First-principles data

[r2SCAN meta-GGA] orthorhombic NdRh₃Si₂ (space group Imma): neodymium 5d density of states at the Fermi energy per eV per neodymium atom = 0.18, rhodium 4d density of states at the Fermi energy per eV per rhodium atom = 0.14, silicon 3p density of states at the Fermi energy per eV per silicon atom = 0.11
[r2SCAN meta-GGA] tetragonal ordered Ba₀.₅Sr₀.₅CuO₂ (space group P4/mmm): formation energy from the elements = -1.87 eV/atom
[r2SCAN+rVV10] monoclinic Na₂Sc₂ZrSe₆ (space group C2/m): energy above the hull (EAH) = 6 meV/atom, cohesive energy of the solid = 4.75 eV/atom, D_calc = 4.34 g cm⁻³
[r2SCAN meta-GGA] CeFe₄Sb₁₂ skutterudite: plasma energy = 0.93 eV, square root of the mean-square Fermi velocity = 1.90 ×10⁵ m/s, interconnect figure of merit ρλ = 116 ×10⁻¹⁶ Ω m², degree of transport spin polarisation = 100 %